First-principles data

the Σ55 (9-52)[11-2] symmetric tilt grain boundary in fcc Ir
functional: LAK + Landauer transport
remark: the same calculation in r2SCAN missed its lab check
specific resistance: 0.653 fΩ m²
mean electron reflection probability: 56.6 %
Landauer conductance per area: 0.8667 ×10¹⁵ S/m²

bcc W(110)/F (3.5 atoms/nm²)/bcc W(110) interface, written bottom/top, parallel close-packed rows
functional: r2SCAN + Landauer transport
remark: this method missed its lab check on sharp joins of pure metals; an idealized interface
specific resistance: 0.707 fΩ m²
mean electron reflection probability: 36.2 %
Landauer conductance per area: 0.5114 ×10¹⁵ S/m²

C40 VSi2(0001) / 7 atomic planes of N-terminated rock-salt TiN(111) / C40 VSi2(0001) junction, films in order from the bottom, supercell of 3/7/3 surface cells, strained ≤ 0.6% to match, close-packed rows of each film at 18° then 18° to those of the film below
functional: PBEsol + Landauer transport
remark: the same calculation in r2SCAN missed its lab check on sharp joins of pure metals; an idealized interface; its magnetic state is unsure; a lower structure may exist
specific resistance: 5.32 fΩ m²
mean electron reflection probability: 69.7 %
Landauer conductance per area: 0.1310 ×10¹⁵ S/m²

the Σ21 (4-21)[11-2] symmetric tilt grain boundary in fcc Cu
functional: LAK + Landauer transport
remark: the same calculation in r2SCAN missed its lab check
specific resistance: 0.108 fΩ m²
mean electron reflection probability: 11.0 %
Landauer conductance per area: 1.017 ×10¹⁵ S/m²

the fcc Rh(111) / CsCl-type NiAl(110) junction, listed from the bottom up, matched at 13:7 surface cells, strained by up to 0.8%, close-packed rows parallel
functional: PBEsol + Landauer transport
remark: the same calculation in r2SCAN missed its lab check on sharp joins of pure metals; an idealized interface
specific resistance: 0.646 fΩ m²
mean electron reflection probability (incident from the lower Rh): 66.5 %
mean electron reflection probability (incident from the upper NiAl): 28.8 %
Landauer conductance per area: 0.7371 ×10¹⁵ S/m²

the fcc Ir(111) / 2 atomic planes of bcc Mo(110) / fcc Ir(111) junction, listed from the bottom up, matched at 15:14:15 surface cells, strained by up to 1.4%, each crystal's close-packed rows turned from the last one's by 11° then 11°, the two leads aligned
functional: PBEsol with spin–orbit coupling + Landauer transport
remark: the same calculation in r2SCAN missed its lab check on sharp joins of pure metals; an idealized interface; a layer is distorted or partly rebuilt; a lower structure may exist
specific resistance: 1.56 fΩ m²
mean electron reflection probability: 73.8 %
Landauer conductance per area: 0.4718 ×10¹⁵ S/m²

intrinsic stacking fault on (1 1 1) with displacement vector 1/6[1 1 -2] in fcc Au
functional: PBEsol + Landauer transport
remark: the same calculation in r2SCAN missed its lab check
specific resistance: 0.0793 fΩ m²
mean electron reflection probability: 6.24 %
Landauer conductance per area: 0.7874 ×10¹⁵ S/m²

hcp Ti(0001)–bcc Mo(110) contact, mean of 3 small samples, listed from the bottom up, matched at 14:15 surface cells, strained by up to 0.7%, close-packed rows parallel, with about 50% of the atoms exchanged at random between the two interfacial planes
functional: r2SCAN + Landauer transport
remark: this method missed its lab check on sharp joins of pure metals; the mixing is imposed, and needn't be stable; may not be converged
specific resistance: 2.30 fΩ m²

the MnP-type NiSi(010) / 7 atomic planes of N-terminated rock-salt TiN(111) / bcc W(110) junction, listed from the bottom up, matched at 4:15:16 surface cells, strained by up to 4.1%, close-packed rows parallel
functional: PBEsol + Landauer transport
remark: the same calculation in r2SCAN missed its lab check on sharp joins of pure metals; an idealized interface; may not be converged; a lower structure may exist
specific resistance: 6.67 fΩ m²
mean electron reflection probability (incident from the lower NiSi): 78.9 %
mean electron reflection probability (incident from the upper W): 86.2 %
Landauer conductance per area: 0.1237 ×10¹⁵ S/m²

CsCl-type NiAl(110) / 4 atomic planes of bcc W(110) / CsCl-type NiAl(110) junction, films in order from the bottom, supercell of 4/6/4 surface cells, strained ≤ 2.9% to match, close-packed rows of each film at 16° then 16° to those of the film below
functional: r2SCAN + Landauer transport
remark: this method missed its lab check on sharp joins of pure metals; an idealized interface
specific resistance: 2.55 fΩ m²
mean electron reflection probability: 72.7 %
Landauer conductance per area: 0.2846 ×10¹⁵ S/m²

bcc Mo(110) / Al3-terminated C15 Al2Ca(111) junction, listed bottom to top, 12:3 surface-cell match, strain ≤ 2.6%, close-packed rows parallel
functional: r2SCAN + Landauer transport
remark: this method missed its lab check on sharp joins of pure metals; an idealized interface
specific resistance: 1.96 fΩ m²
mean electron reflection probability (incident from the lower Mo): 73.2 %
mean electron reflection probability (incident from the upper Al2Ca): 48.0 %
Landauer conductance per area: 0.3086 ×10¹⁵ S/m²

L12 Al3Sc(111) / C54 TiSi2(001) junction, listed from the bottom up, matched at 3:4 surface cells, strained by up to 2.7%, close-packed rows parallel, with a the shortest axis and c the longest
functional: LAK + Landauer transport
remark: the same calculation in r2SCAN missed its lab check on sharp joins of pure metals; an idealized interface
specific resistance: 1.96 fΩ m²
mean electron reflection probability (incident from the lower Al3Sc): 52.8 %
mean electron reflection probability (incident from the upper TiSi2): 49.2 %
Landauer conductance per area: 0.2600 ×10¹⁵ S/m²

fcc Al Σ17[001](530) symmetric tilt GB
functional: r2SCAN + Landauer transport
remark: this method missed its lab check
specific resistance: 0.408 fΩ m²
mean electron reflection probability: 36.3 %
Landauer conductance per area: 0.8903 ×10¹⁵ S/m²

the bcc Mo(110) / 7.1 B atoms per nm² / bcc Mo(110) junction, listed from the bottom up, close-packed rows parallel
functional: PBEsol + Landauer transport
remark: the same calculation in r2SCAN missed its lab check on sharp joins of pure metals; an idealized interface
specific resistance: 0.335 fΩ m²
mean electron reflection probability: 28.6 %
Landauer conductance per area: 0.8527 ×10¹⁵ S/m²

Σ33 (714)[11-2] symmetric tilt grain boundary in CsCl-type RuAl
functional: PBEsol + Landauer transport
remark: the same calculation in r2SCAN missed its lab check on pure metals' clean boundaries; its magnetic state is unsure
specific resistance: 1.03 fΩ m²
mean electron reflection probability: 58.1 %
Landauer conductance per area: 0.5663 ×10¹⁵ S/m²

all-(111) fcc Cu/rock-salt TiN/fcc Cu junction with 3 atomic planes of N-terminated TiN, stacking sequence from the bottom, 13:9:13 surface-cell match, coherency strain at most 1%, relative azimuthal rotation of close-packed rows between neighbours 14° then 14°, untwinned leads of identical orientation
functional: LAK + Landauer transport
remark: the same calculation in r2SCAN missed its lab check on sharp joins of pure metals; an idealized interface
specific resistance: 2.37 fΩ m²
mean electron reflection probability: 72.5 %
Landauer conductance per area: 0.3064 ×10¹⁵ S/m²

bcc W(110) / L12 Al3Sc(111) junction, listed bottom to top, 12:3 surface-cell match, strain ≤ 2.6%, close-packed rows parallel
functional: PBEsol with spin–orbit coupling + Landauer transport
remark: the same calculation in r2SCAN missed its lab check on sharp joins of pure metals; an idealized interface
specific resistance: 2.43 fΩ m²
mean electron reflection probability (incident from the lower W): 66.1 %
mean electron reflection probability (incident from the upper Al3Sc): 55.0 %
Landauer conductance per area: 0.2495 ×10¹⁵ S/m²

the CsCl-type NiAl(110) / about 10 Å of melt-quenched W2C / CsCl-type NiAl(110) junction, mean of 3 small samples, listed from the bottom up, close-packed rows parallel
functional: r2SCAN + Landauer transport
remark: this method missed its lab check on sharp joins of pure metals; a learned potential made the glass; the film is partly ordered
specific resistance: 2.90 fΩ m²

(107) symmetric tilt boundary with tilt axis [010] in C11b WSi2
functional: r2SCAN + Landauer transport
remark: this method missed its lab check on pure metals' clean boundaries; sensitive to the cell, as the crystal has few channels; may not be converged
specific resistance: 9.78 fΩ m²
mean electron reflection probability: 59.4 %
Landauer conductance per area: 0.06070 ×10¹⁵ S/m²

Σ3 (110) twist grain boundary in fcc Rh
functional: PBEsol + Landauer transport
remark: the same calculation in r2SCAN missed its lab check
specific resistance: 0.453 fΩ m²
mean electron reflection probability: 51.1 %
Landauer conductance per area: 1.128 ×10¹⁵ S/m²

asymmetric 43.1° grain boundary (3 -15 5)/(13 -9 3) (Σ37) in fluorite NiSi2
functional: LAK + Landauer transport
remark: the same calculation in r2SCAN missed its lab check on pure metals' clean boundaries; a form of nearly equal energy has another resistance
specific resistance: 4.18 fΩ m²
mean electron reflection probability (incident from the (3 -15 5) grain): 68.2 %
mean electron reflection probability (incident from the (13 -9 3) grain): 69.0 %
Landauer conductance per area: 0.1640 ×10¹⁵ S/m²

the Σ3 (110)/(114)[1-10] asymmetric tilt grain boundary in rock-salt TaC
functional: PBEsol with spin–orbit coupling + Landauer transport
remark: the same calculation in r2SCAN missed its lab check on pure metals' clean boundaries
specific resistance: 1.59 fΩ m²
mean electron reflection probability (incident from the (110) grain): 63.2 %
mean electron reflection probability (incident from the (114) grain): 61.8 %
Landauer conductance per area: 0.3935 ×10¹⁵ S/m²

the bcc Mo(110) / Sc-terminated C15 Al2Sc(111) junction, listed from the bottom up, matched at 14:4 surface cells, strained by up to 1.9%, close-packed rows parallel
functional: r2SCAN + Landauer transport
remark: this method missed its lab check on sharp joins of pure metals; an idealized interface
specific resistance: 1.93 fΩ m²
mean electron reflection probability (incident from the lower Mo): 73.7 %
mean electron reflection probability (incident from the upper Al2Sc): 44.0 %
Landauer conductance per area: 0.3051 ×10¹⁵ S/m²

the Σ9 (221)[1-10] symmetric tilt grain boundary in L12 Al3Sc
functional: r2SCAN + Landauer transport
remark: this method missed its lab check on pure metals' clean boundaries
specific resistance: 1.73 fΩ m²
mean electron reflection probability: 49.2 %
Landauer conductance per area: 0.2836 ×10¹⁵ S/m²

RuAl(110) (CsCl-type) / TaN(111) (rock-salt, 7 atomic layers, Ta-terminated) / RuAl(110) (CsCl-type) stack, films in order from the bottom, supercell of 8/12/8 surface cells, strained ≤ 3% to match, close-packed rows of each film at 7° then 7° to those of the film below
functional: LAK + Landauer transport
remark: the same calculation in r2SCAN missed its lab check on sharp joins of pure metals; an idealized interface
specific resistance: 3.93 fΩ m²
mean electron reflection probability: 84.2 %
Landauer conductance per area: 0.2142 ×10¹⁵ S/m²

bcc Mo(110) / Rh2Si-terminated MnP-type RhSi(101) junction, bottom-to-top order, 8:2 surface-cell match, maximum strain 2.7%, 4° twist between close-packed rows of successive crystals
functional: LAK + Landauer transport
remark: the same calculation in r2SCAN missed its lab check on sharp joins of pure metals; an idealized interface; sensitive to the cell, as the crystal has few channels
specific resistance: 7.50 fΩ m²
mean electron reflection probability (incident from the lower Mo): 92.0 %
mean electron reflection probability (incident from the upper RhSi): 48.2 %
Landauer conductance per area: 0.09351 ×10¹⁵ S/m²

(11-1)/(-1-15) asymmetric tilt interface between two fcc Ag grains in the Σ3 misorientation about [1-10]
functional: LAK + Landauer transport
remark: the same calculation in r2SCAN missed its lab check; a lower structure may exist; may depend on the cell's size; the boundary is a wide layer
specific resistance: 0.137 fΩ m²
mean electron reflection probability: 10.6 %
Landauer conductance per area: 0.7764 ×10¹⁵ S/m²

hcp Ru(0001) / 7.1 O atoms per nm² / fcc Rh(111) junction, lowest layer listed first, strain within 0.3%, close-packed rows parallel
functional: PBEsol + Landauer transport
remark: the same calculation in r2SCAN missed its lab check on sharp joins of pure metals; an idealized interface
specific resistance: 0.608 fΩ m²
mean electron reflection probability (incident from the lower Ru): 48.1 %
mean electron reflection probability (incident from the upper Rh): 59.3 %
Landauer conductance per area: 0.8839 ×10¹⁵ S/m²

the fcc Ir(111) / 4 atomic planes of bcc Nb(110) / fcc Ir(111) junction, listed from the bottom up, matched at 6:5:6 surface cells, strained by up to 0.8%, each crystal's close-packed rows turned from the last one's by 19° then 19°, the two leads aligned
functional: PBEsol with spin–orbit coupling + Landauer transport
remark: the same calculation in r2SCAN missed its lab check on sharp joins of pure metals; an idealized interface
specific resistance: 1.52 fΩ m²
mean electron reflection probability: 73.3 %
Landauer conductance per area: 0.4822 ×10¹⁵ S/m²

C54 TiSi2(001) / 7.7 C atoms per nm² / bcc Mo(110) junction, bottom first and top last, 4:11 matched surface cells, strain ε_max = 2%, close-packed directions offset by 13° from each crystal to the one above, unit cell with a shortest and c longest
functional: PBEsol + Landauer transport
remark: the same calculation in r2SCAN missed its lab check on sharp joins of pure metals; an idealized interface; a lower structure may exist
specific resistance: 1.95 fΩ m²
mean electron reflection probability (incident from the lower TiSi2): 43.0 %
mean electron reflection probability (incident from the upper Mo): 74.6 %
Landauer conductance per area: 0.3023 ×10¹⁵ S/m²

θ-CuAl2/O/θ-CuAl2 stack ((110) leads, Al-terminated bottom lead, Al2-terminated top lead, 27.8 O atoms/nm²), written bottom/top, parallel close-packed rows
functional: PBEsol + Landauer transport
remark: the same calculation in r2SCAN missed its lab check on sharp joins of pure metals; an idealized interface; may not be converged; tunneling, so only an order of magnitude; a lower structure may exist
specific resistance: 208 fΩ m²
mean electron reflection probability: 99.5 %
Landauer conductance per area: 0.004785 ×10¹⁵ S/m²

asymmetric 50.1° grain boundary (2 -3 0)/(-2 8 -7) (Σ39) in CsCl-type NiAl
functional: r2SCAN + Landauer transport
remark: this method missed its lab check on pure metals' clean boundaries; a form of nearly equal energy has another resistance
specific resistance: 0.743 fΩ m²
mean electron reflection probability (incident from the (2 -3 0) grain): 42.9 %
mean electron reflection probability (incident from the (-2 8 -7) grain): 43.9 %
Landauer conductance per area: 0.5841 ×10¹⁵ S/m²